Ru at the Ir Σ3 (112)[1-10] symmetric tilt GB (fcc) (substituting for Ir 3.7 Å from the boundary plane, one solute atom per 0.72 nm²) was studied in DFT (r2SCAN) (remark: this method missed its lab check), where its segregation energy from a substitutional site in bulk Ir (negative if bound) equals 0.02 eV.